DFT results

HSE06 predicts that oxygen vacancy with incorporated nitrogen near the interface between amorphous HfO2 and the amorphous SiO2 beneath it (1.5 Å into the amorphous SiO2 from interface 1) (remark: one site in one model; not checked against measurements) has a binding energy (positive if bound) relative to a free N atom (charge +1 before and after) of 4.54 eV, a binding energy (positive if bound) relative to a free N atom (charge 0 before and after) of 5.41 eV, a binding energy (positive if bound) relative to a free N atom (Fermi level at the VBM of amorphous HfO2) of 0.65 eV, a binding energy (positive if bound) relative to a free N atom (Fermi level at mid-gap of amorphous HfO2) of 5.30 eV and a binding energy (positive if bound) relative to a free N atom (Fermi level at the CBM of amorphous HfO2) of 9.37 eV.

HISS gives oxygen vacancy with incorporated nitrogen near the interface between amorphous SiO2 and the amorphous InGaZnO4 beneath it (1.2 Å into the amorphous InGaZnO4 from interface 2) (remark: one site in one model; includes a wider rearrangement of the stack; a lower structure may be missing; the defect moves or rebonds away from this site; an unsure charge correction; not checked against measurements) a binding energy (positive if bound) relative to a free N atom (Fermi level at mid-gap of amorphous InGaZnO4) of 4.30 eV.